DFT results

formula	case	functional	remark	result
InAs (space group F-43m) doped with Te to 1.1×10²¹ cm⁻³ (6.25% substitution of As)	without spin-orbit coupling, r2SCAN+rVV10 cell size and shape kept as before doping, periodically spaced neutral dopants	TASK on r2SCAN geometries	not checked against measurements	electron–dopant scattering potential (rms matrix element × cell volume) for states 1.03 Å⁻¹ apart and 1.19 eV from the band edge 19 eV Å³
Si3Ge in the P-4m2 structure with 2.08% substitution of Ge by C (2.5×10²⁰ cm⁻³)	neutral dopants arranged periodically in an ordered alloy, fixed undoped r2SCAN cell, without spin-orbit interaction	r²SCAN	not checked against measurements	electron–dopant scattering potential (rms matrix element × cell volume) for states 0.38 Å⁻¹ apart and 0.18 eV from the band edge 97 eV Å³
Y-doped ZnO (P63mc, 2.78% of Zn sites substituted, 1.2×10²¹ cm⁻³)	periodic charge-neutral doping, pristine r2SCAN lattice constants, SOC not included	LAK on r2SCAN geometries	not checked against measurements	electron–dopant scattering potential (rms matrix element × cell volume) for states 0.60 Å⁻¹ apart and 1.05 eV from the band edge 30 eV Å³
N-substituted 3C-SiC (F-43m) at a doping level of 1.8×10²¹ atoms/cm³ (3.7% of C lattice positions)	periodic charge-neutral doping, pristine r2SCAN lattice constants, SOC not included	HSE06 on r2SCAN geometries	not checked against measurements	electron–dopant scattering potential (rms matrix element × cell volume) for states 0.96 Å⁻¹ apart and 0.89 eV from the band edge 31 eV Å³
P-4m2 Si3Ge doped with 1.5×10²¹ cm⁻³ Sn (12.5% of the Ge sites)	neutral dopants arranged periodically in an ordered alloy, fixed undoped r2SCAN cell, without spin-orbit interaction	TASK on r2SCAN geometries	not checked against measurements	electron–dopant scattering potential (rms matrix element × cell volume) for states 1.14 Å⁻¹ apart and 0.20 eV from the band edge 10 eV Å³
GaN (P63mc) with Si on 1.39% of the Ga sites (6.1×10²⁰ cm⁻³)	periodic array of neutral dopants, at the undoped r2SCAN lattice, no spin-orbit coupling	LAK on r2SCAN geometries	not checked against measurements	electron–dopant scattering potential (rms matrix element × cell volume) for states 0.40 Å⁻¹ apart and 0.65 eV from the band edge 59 eV Å³
Lu-doped ZnO (P63mc, 2.78% of Zn sites substituted, 1.2×10²¹ cm⁻³)	periodic charge-neutral doping, pristine r2SCAN lattice constants, SOC not included	r²SCAN	not checked against measurements	electron–dopant scattering potential (rms matrix element × cell volume) for states 0.60 Å⁻¹ apart and 1.05 eV from the band edge 21 eV Å³
ZnO (P63mc) with Cd on 2.78% of the Zn sites (1.2×10²¹ cm⁻³)	periodic array of neutral dopants, at the undoped r2SCAN lattice, no spin-orbit coupling	HSE06 on r2SCAN geometries	not checked against measurements	electron–dopant scattering potential (rms matrix element × cell volume) for states 0.60 Å⁻¹ apart and 1.05 eV from the band edge 47 eV Å³
R3m InGaZnO4 with Al substituted for 4% of the Ga atoms (4.9×10²⁰ cm⁻³)	Ga and Zn on separate crystal planes, periodically arranged neutral dopants, cell fixed to the undoped r2SCAN one, spin-orbit interaction omitted	r²SCAN	not checked against measurements	electron–dopant scattering potential (rms matrix element × cell volume) for states 0.50 Å⁻¹ apart and 0.80 eV from the band edge 34 eV Å³
InAs:Se (F-43m, N_Se = 5.6×10²⁰ cm⁻³, 3.12% of As sites)	without spin-orbit coupling, r2SCAN+rVV10 cell size and shape kept as before doping, periodically spaced neutral dopants	r²SCAN	not checked against measurements	electron–dopant scattering potential (rms matrix element × cell volume) for states 0.90 Å⁻¹ apart and 1.27 eV from the band edge 47 eV Å³
4H-SiC (P63mc) with N on 2.08% of the C sites (1.0×10²¹ cm⁻³)	periodic array of neutral dopants, site beside 4 Si (quasi-cubic), at the undoped r2SCAN lattice, site symmetry 3m, no spin-orbit coupling	HSE06 on r2SCAN geometries	not checked against measurements; another form is close in energy, and other methods may prefer it	electron–dopant scattering potential (rms matrix element × cell volume) for states 1.18 Å⁻¹ apart and 0.00 eV from the band edge 68 eV Å³
SiGe:N (F-43m, N_N = 8.7×10²⁰ cm⁻³, 3.7% of Si sites)	neutral dopants arranged periodically in an ordered alloy, fixed undoped r2SCAN cell, without spin-orbit interaction	r²SCAN	not checked against measurements	electron–dopant scattering potential (rms matrix element × cell volume) for states 1.07 Å⁻¹ apart and 0.12 eV from the band edge 26 eV Å³
S-doped ZnO (P63mc, 6.25% of O sites substituted, 2.6×10²¹ cm⁻³)	periodic charge-neutral doping, pristine r2SCAN lattice constants, SOC not included	TASK on r2SCAN geometries	not checked against measurements	electron–dopant scattering potential (rms matrix element × cell volume) for states 0.60 Å⁻¹ apart and 1.05 eV from the band edge 46 eV Å³
P-substituted 3C-SiC (F-43m) at a doping level of 1.8×10²¹ atoms/cm³ (3.7% of Si lattice positions)	periodic charge-neutral doping, pristine r2SCAN lattice constants, SOC not included	HSE06 on r2SCAN geometries	not checked against measurements	electron–dopant scattering potential (rms matrix element × cell volume) for states 0.96 Å⁻¹ apart and 0.89 eV from the band edge 22 eV Å³
Sb-doped 4H-SiC (P6₃mc, 1.56% of Si sites substituted, 7.6×10²⁰ cm⁻³)	neutral impurity under periodic boundary conditions, hexagonal-layer site surrounded by 4 C, site-symmetry group 3m, cell held at the undoped r2SCAN lattice, without spin-orbit coupling	HSE06 on r2SCAN geometries	not checked against measurements; another form is close in energy, and other methods may prefer it	electron–dopant scattering potential (rms matrix element × cell volume) for states 1.18 Å⁻¹ apart and 0.00 eV from the band edge 3 eV Å³
titanium-doped R3m InGaZnO4 with a dopant concentration of 3.1×10²¹ cm⁻³ (25% of the zinc sites)	Ga and Zn on separate crystal planes, periodically arranged neutral dopants, cell fixed to the undoped r2SCAN one, spin-orbit interaction omitted	r²SCAN	not checked against measurements; dopant states pin the Fermi level, so the carrier count is an estimate	electron–dopant scattering potential (rms matrix element × cell volume) for states 1.12 Å⁻¹ apart and 2.69 eV from the band edge 8 eV Å³
ZnO:Zr (P6₃mc) with [Zr] = 8.8×10²⁰ cm⁻³ (2.08% of Zn sites)	periodic charge-neutral doping, pristine r2SCAN lattice constants, SOC not included	TASK on r2SCAN geometries	not checked against measurements	electron–dopant scattering potential (rms matrix element × cell volume) for states 0.60 Å⁻¹ apart and 1.05 eV from the band edge 28 eV Å³
calcium-doped R3m InGaZnO4 with a dopant concentration of 3.1×10²¹ cm⁻³ (25% of the zinc sites)	Ga and Zn on separate crystal planes, periodically arranged neutral dopants, cell fixed to the undoped r2SCAN one, spin-orbit interaction omitted	HSE06 on r2SCAN geometries	not checked against measurements	electron–dopant scattering potential (rms matrix element × cell volume) for states 1.12 Å⁻¹ apart and 2.69 eV from the band edge 28 eV Å³
In2O3 (cubic, Ia-3) with a substitutional Sn content of 9.5×10²⁰/cm³ (3.12% of In lattice sites)	r2SCAN cell dimensions of the dopant-free crystal, periodic neutral dopants on 6-coordinate sites with O ligands, local point group -3, spin-orbit effects excluded	LAK on r2SCAN geometries	not checked against measurements; another form is close in energy, and other methods may prefer it	electron–dopant scattering potential (rms matrix element × cell volume) for states 0.62 Å⁻¹ apart and 1.21 eV from the band edge 46 eV Å³
Ti-doped ZnO (P63mc, 6.25% of Zn sites substituted, 2.6×10²¹ cm⁻³)	periodic charge-neutral doping, pristine r2SCAN lattice constants, SOC not included	r²SCAN	not checked against measurements	electron–dopant scattering potential (rms matrix element × cell volume) for states 0.60 Å⁻¹ apart and 1.05 eV from the band edge 21 eV Å³
SnO2 (P42/mnm) with P on 6.25% of the Sn sites (1.7×10²¹ cm⁻³)	periodic array of neutral dopants, at the undoped r2SCAN lattice, no spin-orbit coupling	LAK on r2SCAN geometries	not checked against measurements	electron–dopant scattering potential (rms matrix element × cell volume) for states 0.82 Å⁻¹ apart and 1.90 eV from the band edge 14 eV Å³
ZnO (P63mc) with Se on 6.25% of the O sites (2.6×10²¹ cm⁻³)	periodic array of neutral dopants, at the undoped r2SCAN lattice, no spin-orbit coupling	LAK on r2SCAN geometries	not checked against measurements	electron–dopant scattering potential (rms matrix element × cell volume) for states 0.60 Å⁻¹ apart and 1.05 eV from the band edge 50 eV Å³
Si (Fd-3m) substitutionally doped with 1.5×10²¹ cm⁻³ As (3.12 at.%)	periodic charge-neutral doping, pristine r2SCAN lattice constants, SOC not included	r²SCAN	not checked against measurements	electron–dopant scattering potential (rms matrix element × cell volume) for states 1.15 Å⁻¹ apart and 0.13 eV from the band edge 36 eV Å³
β-Ga2O3 (C2/m) with Cl on 1.11% of the O sites (6.3×10²⁰ cm⁻³)	periodic array of neutral dopants, site beside 3 Ga (1 of them tetrahedral), at the undoped r2SCAN lattice, no spin-orbit coupling	TASK on r2SCAN geometries	not checked against measurements	electron–dopant scattering potential (rms matrix element × cell volume) for states 0.56 Å⁻¹ apart and 0.92 eV from the band edge 42 eV Å³
niobium-doped R3m InGaZnO4 with a dopant concentration of 1.4×10²¹ cm⁻³ (11.1% of the zinc sites)	Ga and Zn on separate crystal planes, periodically arranged neutral dopants, cell fixed to the undoped r2SCAN one, spin-orbit interaction omitted	LAK on r2SCAN geometries	not checked against measurements	electron–dopant scattering potential (rms matrix element × cell volume) for states 0.73 Å⁻¹ apart and 1.51 eV from the band edge 10 eV Å³
Hf-doped ZnO (P63mc, 6.25% of Zn sites substituted, 2.6×10²¹ cm⁻³)	periodic charge-neutral doping, pristine r2SCAN lattice constants, SOC not included	r²SCAN	not checked against measurements	electron–dopant scattering potential (rms matrix element × cell volume) for states 0.60 Å⁻¹ apart and 1.05 eV from the band edge 21 eV Å³
hafnium-doped R3m InGaZnO4 with a dopant concentration of 3.1×10²¹ cm⁻³ (25% of the indium sites)	Ga and Zn on separate crystal planes, periodically arranged neutral dopants, cell fixed to the undoped r2SCAN one, spin-orbit interaction omitted	HSE06 on r2SCAN geometries	not checked against measurements	electron–dopant scattering potential (rms matrix element × cell volume) for states 1.12 Å⁻¹ apart and 2.69 eV from the band edge 19 eV Å³
In2O3 (cubic, Ia-3) with a substitutional Ta content of 9.5×10²⁰/cm³ (3.12% of In lattice sites)	r2SCAN cell dimensions of the dopant-free crystal, periodic neutral dopants on 6-coordinate sites with O ligands, local point group 2, spin-orbit effects excluded	LAK on r2SCAN geometries	not checked against measurements; another form is close in energy, and other methods may prefer it	electron–dopant scattering potential (rms matrix element × cell volume) for states 0.62 Å⁻¹ apart and 1.21 eV from the band edge 25 eV Å³
SnO2 (P42/mnm) with Ta on 2.08% of the Sn sites (5.7×10²⁰ cm⁻³)	periodic array of neutral dopants, at the undoped r2SCAN lattice, no spin-orbit coupling	TASK on r2SCAN geometries	not checked against measurements	electron–dopant scattering potential (rms matrix element × cell volume) for states 0.57 Å⁻¹ apart and 1.07 eV from the band edge 50 eV Å³
As-doped 4H-SiC (P6₃mc, 0.781% of C sites substituted, 3.8×10²⁰ cm⁻³)	neutral impurity under periodic boundary conditions, hexagonal-layer site surrounded by 4 Si, site-symmetry group 3m, cell held at the undoped r2SCAN lattice, without spin-orbit coupling	TASK on r2SCAN geometries	not checked against measurements; another form is close in energy, and other methods may prefer it	electron–dopant scattering potential (rms matrix element × cell volume) for states 1.18 Å⁻¹ apart and 0.00 eV from the band edge 160 eV Å³
Si3Ge (P-4m2) with Sn on 0.694% of the Si sites (2.5×10²⁰ cm⁻³)	ordered alloy, periodic array of neutral dopants, site beside 2 Si and 2 Ge, at the undoped r2SCAN lattice, site symmetry mm2, no spin-orbit coupling	r²SCAN	not checked against measurements; another form is close in energy, and other methods may prefer it	electron–dopant scattering potential (rms matrix element × cell volume) for states 0.38 Å⁻¹ apart and 0.18 eV from the band edge 15 eV Å³
titanium-doped R3m InGaZnO4 with a dopant concentration of 3.1×10²¹ cm⁻³ (25% of the gallium sites)	Ga and Zn on separate crystal planes, periodically arranged neutral dopants, cell fixed to the undoped r2SCAN one, spin-orbit interaction omitted	LAK on r2SCAN geometries	not checked against measurements; dopant states pin the Fermi level, so the carrier count is an estimate	electron–dopant scattering potential (rms matrix element × cell volume) for states 1.12 Å⁻¹ apart and 2.69 eV from the band edge 41 eV Å³